Computed values

Task: estimate the r²SCAN+rVV10 result for the reaction HfCpCl3 → Hf(C5H5)Cl2* + Cl* (HfCpCl3 = trichloro(cyclopentadienyl)hafnium) on bare cubic TaN(100), distorted (1.54 nm² cell) (remark: a structure isn't fully relaxed; the ideal slab's distortion is peculiar to this cell).
Answer: dTS(Hf–Cl) of the bond cleaved in the reaction 3.71 Å and lower limit on the imaginary-mode wavenumber at the TS 57 cm⁻¹